Simulation summary

- W (tungsten) (space group Pm-3n), Ru hopping between interstitial positions: DFT (r2SCAN) (remark: this method missed its lab check) energy of the highest transition state relative to the substitutional impurity 7.57 eV
- Ti (titanium) (space group P63/mmc), Mn hopping between interstitial positions: optB86b-vdW on r²SCAN geometries (remark: the same calculation in r2SCAN missed its lab check) energy of the highest transition state relative to the substitutional impurity 0.96 eV
- Zr (zirconium) (space group P63/mmc), Si hopping between interstitial positions: RPBE on r²SCAN geometries (remark: the same calculation in r2SCAN missed its lab check) energy of the highest transition state relative to the substitutional impurity 1.74 eV